DFT results

(2×1) Ge(100) with one hydrogen atom chemisorbed on each atom of the surface dimers, etch step (*Ge)2GeCl2 → the surface without it + GeCl2(g) (GeCl2 leaving; once the site has reacted with 1 HCl), 1.28 nm² cell | r2SCAN+rVV10 (remark: the saddle may be that of another motion) | Δμ_z per cell (TS − initial surface, z pointing out of the surface) -0.27 e Å